Simulation summary

| Crystal | Symmetry | Theory | Mass per unit volume [g/cm^3] | ΔE vs. competing phases [meV per atom] | DOS(E_F) [per eV per atom] |
|---|---|---|---|---|---|
| HoIn3 | Pm-3m | PBE | 8.48 | -71 | 0.57 |